Calculated properties

trigonal LiCdAl3Si3O12 in #147; r²SCAN; formation energy -2.90 eV per atom
monoclinic Y4Ta12O35S in #8; r²SCANh; formation energy -3.25 eV per atom
CsZr12Si12Te7Se5I in Amm2; r²SCAN+rVV10; formation energy -1.07 eV per atom
trigonal Rb5AgRh4I18 in #156; vdW-DF-cx; formation energy -0.64 eV per atom
orthorhombic Ti3Al5 in #47; r²SCAN; formation energy -0.45 eV per atom
tetragonal PaV2Ge2C in #123; r²SCAN; formation energy -0.57 eV per atom
NaZn13-type BaCu13; r²SCAN; formation energy -0.01 eV per atom
triclinic CuMg3AlTe5 in #1; r²SCAN+rVV10; formation energy -0.75 eV per atom
cubic Cu4Zr3S8 in #212, no spin; r²SCAN+rVV10; formation energy -1.17 eV per atom
LaBi10CuTa4O28 in P1; HSEsol; formation energy -1.86 eV per atom
monoclinic CaGa4Ge2 in #5, no spin; r²SCAN; formation energy -0.22 eV per atom
orthorhombic Ba2Sn2AsP3 in #42; r²SCANh; formation energy -0.73 eV per atom
rhombohedral ScGa3O6 in #148; r²SCAN; formation energy -2.48 eV per atom
hexagonal AuAlS2 in #194; r²SCAN; formation energy -0.86 eV per atom
hexagonal HoGa2 (holmium digallide) in #191; HSE06; formation energy -0.72 eV per atom
trigonal Cs12Mg11OsCl36 in #162; r²SCAN+rVV10; formation energy -2.24 eV per atom
cubic AuIn in #225; r²SCAN; formation energy -0.22 eV per atom; vs observed: AuIn (phase not stated): formation enthalpy -10.8 kcal/mol (298.15 K)
trigonal GeI2 (germanium diiodide) in #164; r²SCAN+D4; formation energy -0.31 eV per atom; vs observed: GeI2 (trigonal, P-3m1): formation enthalpy -78 kJ/mol
Zn15Co16SiO48 in P1; HSE06; formation energy -1.17 eV per atom
hexagonal Zr3Mo2N6 in #187; r²SCAN; formation energy -1.09 eV per atom
cubic ordered W0.5Mo0.5Re in #225; LDA; formation energy 0.11 eV per atom
hexagonal TaCo3 in #194; r²SCAN; formation energy -0.08 eV per atom
ZnSnP2 in P-3m1; r²SCAN+rVV10; formation energy -0.16 eV per atom; vs observed: ZnSnP2 (I-42d): formation enthalpy -86.6 kJ/mol
cubic BaLa3Cu4O12 in #204; r²SCAN; formation energy -2.08 eV per atom
triclinic Lu2Bi2Te2O9Cl2 in #1; r²SCAN+U; formation energy -2.08 eV per atom
orthorhombic ZnIn2SnN4 in #31; r²SCAN+rVV10; formation energy -0.14 eV per atom
hexagonal Zr6B4AsN3 in #194, no spin; r²SCAN; formation energy -1.40 eV per atom
rhombohedral Mg3Mo7O24 in #167; r²SCAN+U; formation energy -2.07 eV per atom
trigonal CaBi2O6 in #162; HSE06; formation energy -1.29 eV per atom
6H-Ba3ZnRu2O9; r²SCAN; formation energy -2.13 eV per atom
CrTa16Mo7O48 in P-1; r²SCAN+U; formation energy -2.75 eV per atom
rhombohedral Li2MgHf2N4 in #166; r²SCAN; formation energy -1.51 eV per atom